| Compound | Symmetry | System | Theory | Remark | Result |
|---|---|---|---|---|---|
| InSnCl3 | R-3 | (0001) surface | r2SCAN+rVV10 | about 0.6 eV more on a face of like energy | EA (semi-local DFT) 2.39 eV; semilocal ionisation potential IP = E_vac − E_V 5.21 eV |
| cubic AgC27Si26 | F-43m | - | DFT (r2SCAN) | - | density 3.41 g cm⁻³; energy above the convex hull of competing phases 114 meV per atom; atomisation energy per atom 6.28 eV atom⁻¹ |
| Hf2Nd2O7 pyrochlore | - | Cu_i center | DFT (r2SCAN) | in a cell of 22 atoms | binding energy of an extra copper atom to the host lattice -4.44 eV; ΔV on adding one Cu atom 6.0 Å3 |
| tetragonal InKTe2 (110) surface | I4/mcm | - | r2SCAN+rVV10 | may be polar | surface formation energy 0.76 J/m^2 |
| beta-BiKS2 | - | - | DFT (r2SCAN) | - | density 4.76 g cm⁻³; energy above the convex hull of competing phases -69 meV per atom; atomisation energy per atom 3.18 eV atom⁻¹ |
| Pt7InSi2 | I4/mmm | - | DFT (r2SCAN) | - | density 16.21 g cm⁻³; energy above the convex hull of competing phases -10 meV per atom; atomisation energy per atom 5.81 eV atom⁻¹; density of states at the Fermi level 0.28 per eV per atom |
| Er4Cu5P7 | I-42m | - | DFT (r2SCAN) | 4f moments left out | magnetic moment 0.00 Bohr magnetons per atom |
| monoclinic O28Sn4Ti3Y8Zr | P2/m | - | r2SCANh | - | magnetic moment 0.00 Bohr magnetons per atom |